Simulation summary

- K2HgCl4·H2O (space group Pbam), (001) surface plane, terminated by 2 H, with 2 Cl beneath, from the bulk band edges: r2SCAN ionization energy 6.9 eV
- K2MgH4 (space group I4/mmm), Ba_K defect, in equilibrium with the host's decomposition products: r2SCAN with HSE06 band edges formation energy with Fermi level in mid gap -0.48 eV
- ilmenite-type CoMnO3, (01-12) surface plane, O-terminated, with O and Co beneath, from the bulk band edges: HSE06 electron affinity 4.2 eV
- high-temperature Ru2Ge3, (001) surface plane, terminated by 2 Ge, with Ru beneath, from the bulk band edges: r2SCAN ionization energy 4.3 eV
- wolframite-type InVO4 (space group P2/c), H_i defect: r2SCAN with HSE06 band edges zero phonon line (hole capture at charge 0) 2.39 eV, relaxation energy (hole capture at charge 0) 0.59 eV, mean phonon energy (hole capture at charge 0) 76 meV, lower bound on the Huang Rhys factor (hole capture at charge 0) 7.8, classical barrier to nonradiative capture (hole capture at charge 0) 1.37 eV, emission peak if radiative (hole capture at charge 0) 1.80 eV
- corundum-type Mg4Ta2O9, Va_O defect, 6f site at (0.29, 0, 0.25): r2SCAN with HSE06 band edges (remark: further charges may be stable) unpaired electrons (charge +2) 0.00, unpaired electrons (charge +1) 1, unpaired electrons (charge 0) 0.00
- Ti3O3N2 (space group Cmcm): r2SCAN with HSE06 band edges p type limit above valence band 2.04 eV, n type limit below conduction band 0.78 eV
- Ba3Al2F12 (space group Pnnm), H_i defect: HSE06 transition level above valence band (+1/-1) 6.25 eV, transition level below conduction band (+1/-1) 2.97 eV
- La3Mo4O16F (space group P-1), S on F's site: HSE06 (remark: further charges may be stable) transition level above valence band (+3/+1) 2.73 eV, transition level below conduction band (+3/+1) 2.36 eV, transition level above valence band (+1/-1) 3.20 eV, transition level below conduction band (+1/-1) 1.89 eV
- MgZn2S3 (space group Cmc21), (110) surface, ending in MgZnS2 over Zn2S2: r2SCAN calculated gap at face 3.25 eV
- ErSCl (space group Pmmn): r2SCAN+rVV10 (remark: 4f levels left out) calculated layer band gap 3.45 eV
- ZrFe2Zn20 (space group Fd-3m), (100) surface plane, terminated by 4 Zn, with Zn beneath: r2SCAN work function 4.3 eV